Simulation summary

adsorbate-free Rh(111), surface Rh atom (bonded to 9 Rh, and to 2 C of the adsorbate; 0.2 Å above the adsorbate-free surface's top heavy atom) beside the adsorbed product of the step Cu(acac)2 → Cu(acac)* + acac*, surface coverage 1.01 nm⁻² | r²SCAN ΔSCF on r²SCAN+rVV10 geometries (remark: its lab check passed, but had no case like this; the product may have lower forms) | Rh 3d5/2 binding energy (referenced to the Fermi level, calibrated to one measured line) 307.08 eV | Rh 3d5/2 core-level shift with respect to the substrate line -0.14 eV | Rh 3d5/2 BE shift from the substrate line (initial-state part only) -0.40 eV | Rh 3d5/2 core-level shift from the substrate line (final-state part only) 0.26 eV